Compound & Symmetry & System & Method & Remark & Result \\
\hline
Sn$_4$Cu$_3$AgNi$_8$ & P4/mmm & Ga$_\text{Sn}$ center (next to 4 Ag, 2 Cu and 8 Ni), 1 of 8 replaced & SOGGA & - & near-Fermi-level density of states (DOS, window half-width ≈ 0.4 eV) 0.582 states/eV per atom \\
Ir$_2$Mo & - & (001) surface slab, t$_{film}$ ≈ 11 Å, surface ∥ parent {0001}_hex, Co replacing the outermost Ir & DFT (r2SCAN) & - & near-Fermi-level density of states (DOS, window half-width ≈ 0.2 eV) 0.803 states/eV per atom; spin polarization near E$_F$ -6.04 %; maximum atom-resolved spin moment 1.808 μB \\
VMoRu & P4/nmm & - & SOGGA & doubtful: it includes the strain energy of another functional's geometry & formation energy per atom -0.08 eV/atom \\
Ga$_2$InRuSc$_4$ & R$\bar{3}$m & - & r2SCAN+SOC & - & near-Fermi-level density of states (DOS, window half-width ≈ 0.4 eV) 0.405 states/eV per atom \\
RuGeSi & P4/nmm & (001) face, 10.7 Å thick film & r2SCAN+SOC & - & E$_{surf}$ 1.15 J/m2 \\
AlGaInP$_3$ & Pmm2 & - & DFT (r2SCAN) & - & unit-cell parameter a 3.955 angstrom; lattice constant b 3.958 angstrom; cell parameter along the c axis 16.87 angstrom; calculated density 3.828 g/cm3; average nearest-neighbor distance ⟨d$_{NN}$⟩ 2.403 angstrom; avg. distance from P to its 4 NNs 2.429 angstrom \\
IrLaO$_4$ & P2$_1$/c & Rh$_\text{Ir}$ center, 1 of 4 replaced & vdW-DF-cx & doubtful: it includes the strain energy of another functional's geometry & substitution energy 0.29 eV \\
InBPAs & Pmm2 & neutral P$_\text{B}$ center, 32-atom supercell, referenced to the pure elements & DFT (r2SCAN) & - & ΔE$_f$ 0.51 eV \\